Computed values

BaZnCuSi [No. 160] by vdW-DF → formation enthalpy -0.3 eV/atom
FePdCu$_2$ [No. 99], +2% strain applied along the [100] axis by HSE06 hybrid DFT (remark: doubtful: the run may have ended in a false, metastable or unconverged electronic or spin state) → electronic DOS in a window of about ±0.2 eV centered on the Fermi energy 0.344 states/eV per atom, spin polarisation of the electronic states near the Fermi level -38.83 %
strontium molybdate [No. 141] by HSE06+BSE → binding energy E$_b$ of the lowest-energy direct exciton 2.087 eV, excitation energy of the lowest-lying bright excitonic state 3.667 eV, BSE refractive index at 589 nm 1.860 [measured: SrMoO4 (scheelite, I41/a): refractive index 1.94 (single crystal)]
AlSCl [No. 156], +0.5% strain applied along the [1$\bar{1}$00] axis by revPBE0 → calculated energy gap 5.7 eV